DFT results

PbHg2ZnTe4 (Pmm2) | GGA-PBEsol | longest Hg–X distance (X = first-shell neighbor) 2.934 angstrom